Simulation summary

When a (11-20) slab of Hf2ZrC2N (P3m1, #156) (9.8 Å thick) is calculated with MS-B86bl, the near-Fermi-level density of states (DOS, window half-width ≈ 0.2 eV) is 0.293 states/eV per atom. When a (100) slab of Fr4RbBr5 (Immm, #71) (10.2 Å thick) is calculated with HISS, the EA is 1.43 eV. When a (111)-oriented slab of WMo (roughly 7 Å in thickness, outermost W sites occupied by Ta) is calculated with optB86b-vdW, the WF is 3.96 eV. We ran r²SCAN on the neutral point defect Va_Pd in Sr3PdGa3 (P-1, #2) (supercell size: 28 atoms) and found that its mean outward displacement of first-shell atoms from the defect site is -0.038 Å and its maximum host-atom displacement Δr_max is 0.498 Å. We ran PBEsol on InGa6AsSb6 (P1, #1) and found that its lattice parameter along the a axis is 4.321 Å, its cell length b is 4.322 Å and its lattice constant c is 24.82 Å. When the point defect Pb_Al (next to 6 Al, 2 Fe and 4 La) in LaFeAl4 (Pmma, #51) (on 1 of 16 sublattice sites) is calculated with HSE06, the near-Fermi-level density of states (DOS, window half-width ≈ 0.4 eV) is 0.333 states/eV per atom. We ran SevenNet-0 (machine-learned potential) on a (110) slab of half-Heusler NbCoGe (6.0 Å thick) and found that its surface energy γ is 1.63 J/m^2. When the neutral point defect Va_Sb (site 2 of 3) in Sb3AsTe3 (C2/m, #12) (supercell size: 42 atoms) is calculated with HSE06+D3(BJ), the near-Fermi-level density of states (DOS, window half-width ≈ 0.4 eV) is 0.261 states/eV per atom. When a neutral Fe vacancy in FePd2Ni5 (I4/mmm) (32-atom cell) is calculated with HISS (remark: doubtful: the cells may be in different spin or electronic states, so their differences needn't come from the stated change), the near-Fermi-level density of states (DOS, window half-width ≈ 0.4 eV) is 0.268 states/eV per atom, the spin polarisation of the electronic states near the Fermi level is -11.84 %, the M_tot per cell is 30.55 μB and the maximum site-projected spin moment is 3.379 μB. We ran PET-MAD-S 1.6 (machine-learned potential) on Nb3Ru4Al (P4/mmm, #123) and found that its VRH shear modulus G is 72.84 GPa, its Young's modulus (Voigt–Reuss–Hill average) is 193.6 GPa, its stiffness matrix element C11 is 284.5 GPa, its stiffness matrix element C12 is 144.1 GPa, its stiffness matrix element C13 is 136.0 GPa and its stiffness matrix element C33 is 292.3 GPa. When a (010) slab of Cd3HgSeTe3 (Cm, #8) (9.1 Å thick) is calculated with HSE06, the ionisation energy is 5.80 eV. We ran r²SCAN+rVV10 on Mg2MnBr6 (P-31m, #162) and found that its E_form is -1.76 eV atom⁻¹.